According to TASK, Re2AlGaSi2 in I-4m2 has a calculated bandgap of 0.65 eV.